Calculations on near-interfacial Si-site C in the SiO$_{2}$/4H-SiC(11$\bar{2}$0) system (0.6 Å from interface 2 in a-SiO$_{2}$, coordinated by 1 C and 3 O) with HISS (remark: one site in one model; involves a charge that breaks a bond of the interface's own; the same calculation in HSE06 missed its lab check) yield a transition level above valence band of 4H-SiC (0/-1) of 2.78 eV.